DFT results

RuOCl<sub>2</sub>, freestanding sheet / DFT (PBE) / work function: 5.70 eV
Sn2HfTe4Se2, sheet, on the lattice of Sn2GeTe4Se2 / rSCAN / work function: 5.39 eV
Ge, sheet / DFT (PBEsol) / work function: 4.78 eV
GeGa2Te4, sheet / r2SCAN meta-GGA (remark: doubtful) / work function: 4.88 eV
HfPtSe10, sheet, on the lattice of HfZrSe10 / DFT-LDA (remark: doubtful) / work function: 5.28 eV
MnPTe<sub>3</sub>, freestanding sheet / optB86b-vdW / work function: 4.47 eV
VCl3, sheet / DFT (PBE) (remark: not the ground state) / work function: 6.03 eV
CuSnO<sub>2</sub>, freestanding sheet, +0.75% biaxial strain in its plane / DFT-LDA (remark: doubtful) / work function: 5.38 eV
TiSSe, freestanding sheet / DFT (PBEsol) / work function: 5.49 eV
MoReS<sub>4</sub>, freestanding sheet / PW91+SOC / work function: 4.59 eV
Sn<sub>2</sub>W<sub>2</sub>MoS<sub>10</sub>, freestanding sheet / r2SCAN meta-GGA / work function: 6.04 eV
zirconium pentatelluride (ZrTe<sub>5</sub>), freestanding sheet, +2.4% biaxial strain in its plane / DFT (PBEsol) (remark: doubtful) / work function: 4.55 eV
TiSTe, sheet, +2% uniaxial strain along a shortest lattice vector / r2SCAN+SOC (remark: doubtful) / work function: 5.03 eV
TaZrTiS<sub>6</sub>, freestanding sheet / DFT (PBE) / work function: 5.42 eV
iron(II) selenide (FeSe), freestanding sheet, +2% uniaxial strain along a shortest lattice vector, other dimensions held / DFT-LDA (remark: doubtful) / work function: 4.62 eV
TiSeTe, freestanding sheet / DFT (PBEsol) / work function: 5.25 eV